DFT results

- clean (0001) surface of β-Si₃N₄, surface Si atom (bonded to 3 N, and to C of the adsorbate; 0.2 Å below the adsorbate-free surface's top heavy atom) beside intact adsorbed AlMe2Cl, adsorption density 0.67 nm⁻²: r2SCAN on r2SCAN+rVV10 geometries (remark: the surface is metastable, as it has a lower form; at best metastable, as a reacted form is lower) ground-state Bader charge of Si 3.00 e, net Bader charge of the core-ionized silicon atom, core-hole charge included 2.77 e